Compound; Space group; Case; Theory; Result
Co2FeSi; Fm-3m; point defect Zn_Fe, substitution level 1/8; LDA; "density of states N(E) averaged over approximately EF ± 0.4 eV 1.136 states/eV per atom; spin polarization around the Fermi energy -60.81 %; total spin moment ms of the cell 35.04 μ_B; maximum site-projected spin moment 2.574 μ_B"
Ni2PtAuBi6; Pm; -; PBEsol; bulk modulus 71 GPa